First-principles data

Formula	Symmetry	Theory	Elastic constant (C46) [GPa]
RhGeTe	P21/c	r2SCAN	-22.9